Computed values

Rb2Sb2SSe3 (P1), Br substituting for Se (site 2 of 3), 1 in 12; r²SCAN0; theoretical largest spacing between adjacent energy levels near the Fermi level: 2.401 eV; theoretical HOMO-LUMO energy gap ΔE$_{HL}$: 2.401 eV; M$_{tot}$ per cell: 1 μ_B; maximum spin magnetic moment on a single atom: 0.321 μ_B
ordered CdS$_{0.4}$Te$_{0.6}$ (Imm2), Vac$_\text{Te}^{0}$ (site 1 of 2), periodic cell with 30 atoms; r²SCAN0; theoretical largest spacing between adjacent energy levels near the Fermi level: 2.394 eV; theoretical HOMO-LUMO energy gap ΔE$_{HL}$: 2.394 eV
Ga$_9$TeSe$_5$S$_3$ (P31m), intermediate defect pair; B1WC; theoretical largest spacing between adjacent energy levels near the Fermi level: 1.693 eV; theoretical HOMO-LUMO energy gap ΔE$_{HL}$: 1.693 eV
KLa2TaO6 (C2/m), neutral K vacancy, 40-atom cell; r²SCAN+D3(BJ); theoretical largest spacing between adjacent energy levels near the Fermi level: 4.370 eV; theoretical HOMO-LUMO energy gap ΔE$_{HL}$: 0.000 eV
Pb$_7$STe$_6$ (P$\bar{1}$); hybrid DFT (HSE06); theoretical largest spacing between adjacent energy levels near the Fermi level: 1.049 eV; theoretical HOMO-LUMO energy gap ΔE$_{HL}$: 1.049 eV
BeGaAlSe$_4$ (I$\bar{4}$); WC; theoretical largest spacing between adjacent energy levels near the Fermi level: 1.720 eV; theoretical HOMO-LUMO energy gap ΔE$_{HL}$: 1.720 eV
mercury oxide (P3$_2$21), As$_\text{Hg}$, site fraction 1/12; DFT (r2SCAN); theoretical largest spacing between adjacent energy levels near the Fermi level: 1.333 eV; theoretical HOMO-LUMO energy gap ΔE$_{HL}$: 0.000 eV [measured: undoped HgO (Pnma): band gap 2.2 eV]
Ti2HgCl4 (P-1), S substituting for Cl (site 2 of 2), 1 in 16; HISS (remark: doubtful: the cells may be in different spin or electronic states, so their differences needn't come from the stated change); theoretical largest spacing between adjacent energy levels near the Fermi level: 1.662 eV; theoretical HOMO-LUMO energy gap ΔE$_{HL}$: 1.662 eV